orthorhombic TaTi2VSi4 (space group Pmmm, orthorhombic) (-3.6% biaxial strain in the (001) plane) was studied in DFT (PBEsol), where its D(E) averaged from about 0.2 eV below to about 0.2 eV above EF equals 0.568 states/eV per atom.
Within RPBE, rhombohedral Co3PtGeSi3 (space group R3, rhombohedral) (+2.4% biaxial strain in the (0001) plane) is found to have a D(E) averaged from about 0.2 eV below to about 0.2 eV above EF of 0.480 states/eV per atom.